Calculated properties

When B1 LiCl is calculated with SevenNet-0 (machine-learned potential), the ΔH_f is -1.87 eV atom⁻¹. When it is measured, the formation enthalpy is -97.7 kcal/mol (single crystal, 298 K).
We ran WC on Pt7Si4 in P-6m2, no. 187 and found that its ΔH_f is -0.42 eV atom⁻¹.
When La2Pd2GaAs in Imm2, no. 44 is calculated with SevenNet-0 (machine-learned potential), the ΔH_f is -1.05 eV atom⁻¹.
We ran TPSS on TaSi4C5 in Cm, no. 8 (remark: doubtful: it includes the strain energy of another functional's geometry) and found that its ΔH_f is -0.16 eV atom⁻¹.